1. amorphous SiO₂ after drying, with 1.4 free OH/nm² and exposed, strained Si centers, C atom (bonded to H, 2 C and Mg; C-C 1.37 to 1.48 Å, C-Mg 2.34 Å) of intact adsorbed MgCp2, coverage 0.69 per nm²: HSE06 ΔSCF on r²SCAN+rVV10 geometries (remark: not checked against measurements; one small patch, and a learned potential made the glass; the surface is metastable, as it has a lower form; partly dissociated, with a bond stretched by over 18%; at best metastable, as a reacted form is lower; less sure, as electrons probably drifted into a level that the hole pulls down) C 1s core-level shift (CLS) referenced to the C atom with H, 2 C and Mg neighbors in an isolated MgCp2 molecule 0.89 eV